1. CaMgZn2Al [I-4m2], +0.75% biaxial strain in the (001) plane: HSE06 DOS within ~0.2 eV of E$_F$ 0.401 states/eV per atom, E$_{strain}$ 0.504 meV atom⁻¹, direction-averaged in-plane stress σ$_{ip}$ (positive for tension) 0.446 GPa
2. MgCd2Sb2 [P-3m1], on the lattice of MgCd2As2: PBEsol DOS within ~0.2 eV of E$_F$ 0.217 states/eV per atom
3. HfSc$_3$Ir$_2$ [#42]: PBEsol DOS within ~0.2 eV of E$_F$ 1.191 states/eV per atom, G$_{VRH}$ 23.49 GPa, E$_{Hill}$ 66.30 GPa, polycrystalline Poisson's ratio ν (Hill average) 0.411, longitudinal sound speed in the polycrystalline material 3.973 km s⁻¹, v$_t$ (polycrystal) 1.542 km s⁻¹
4. GePb$_8$C [#160]: vdW-DF3-opt2 DOS within ~0.2 eV of E$_F$ 0.437 states/eV per atom
5. TiAgZn [#187]: HSE06 DOS within ~0.2 eV of E$_F$ 0.465 states/eV per atom, mean carrier speed at the Fermi energy 4.443 10⁵ m/s, G$_{VRH}$ 38.37 GPa, E$_{Hill}$ 103.2 GPa, second-order elastic constant C$_{11}$ 205.6 GPa, second-order elastic constant C$_{12}$ 68.76 GPa
6. MgPd$_2$Ag [#225]: LDA DOS within ~0.2 eV of E$_F$ 0.189 states/eV per atom, mean carrier speed at the Fermi energy 9.680 10⁵ m/s
7. SrMgGaAl$_2$ [#44]: HSE06 DOS within ~0.2 eV of E$_F$ 0.225 states/eV per atom
8. Zn$_2$Al [#164]: PBEsol (remark: doubtful: the k-mesh, or the interpolation on it, may be too coarse) DOS within ~0.2 eV of E$_F$ 0.227 states/eV per atom
9. HfTaV$_4$ [#216]: PBEsol DOS within ~0.2 eV of E$_F$ 1.794 states/eV per atom
10. Ti$_2$RhC [#194], at the lattice parameters of V$_2$RhC: HSE06 DOS within ~0.2 eV of E$_F$ 0.295 states/eV per atom
11. Co$_2$AlSi$_2$ [#164], (10$\bar{1}$0) plane strained biaxially by +1.5%, remaining dimensions unchanged: LDA DOS within ~0.2 eV of E$_F$ 0.298 states/eV per atom
12. Mg$_6$Ga$_2$N [#225]: SCAN+rVV10 DOS within ~0.2 eV of E$_F$ 0.414 states/eV per atom
13. Nb$_2$CrMn [#225]: LDA DOS within ~0.2 eV of E$_F$ 0.792 states/eV per atom, mean carrier speed at the Fermi energy 4.057 10⁵ m/s
14. In$_3$Al$_2$NSb$_4$ [#160]: rSCAN DOS within ~0.2 eV of E$_F$ 0.132 states/eV per atom
15. HfMgAl2 [P4/mmm]: PBEsol DOS within ~0.2 eV of E$_F$ 0.304 states/eV per atom, mean carrier speed at the Fermi energy 7.110 10⁵ m/s, G$_{VRH}$ 70.91 GPa, E$_{Hill}$ 169.8 GPa, second-order elastic constant C$_{11}$ 174.6 GPa, second-order elastic constant C$_{12}$ 44.21 GPa
16. CaCuF6 [R-3], -0.8% biaxial strain in the (0001) plane: r2SCAN (remark: doubtful: the average over energy may be far from the value at the Fermi level itself, and can even change the other way) DOS within ~0.2 eV of E$_F$ 0.639 states/eV per atom
17. ErPtBi [F-43m], on the lattice of ErPtSb: PBEsol DOS within ~0.2 eV of E$_F$ 2.677 states/eV per atom, mean carrier speed at the Fermi energy 0.696 10⁵ m/s, spin polarization near the Fermi level -90.96 %, largest local magnetic moment (spin contribution) 2.624 μB
18. LaRuAsO [P4/nmm]: HISS+SOC DOS within ~0.2 eV of E$_F$ 0.147 states/eV per atom
19. Hf3TiC4 [Pmmm]: LDA DOS within ~0.2 eV of E$_F$ 0.140 states/eV per atom
20. V4Pt [C2/m]: AM05 DOS within ~0.2 eV of E$_F$ 1.100 states/eV per atom
21. ScNiSn [#186]: SG4 DOS within ~0.2 eV of E$_F$ 0.712 states/eV per atom
22. LaGe5 [Immm]: HSE06 DOS within ~0.2 eV of E$_F$ 0.352 states/eV per atom
23. V$_4$GaSnC$_2$ [#187], at the lattice parameters of V$_4$GaGeC$_2$: HSE06 DOS within ~0.2 eV of E$_F$ 0.343 states/eV per atom
24. Sr$_2$CaAg$_3$ [#123]: HSE12 DOS within ~0.2 eV of E$_F$ 0.636 states/eV per atom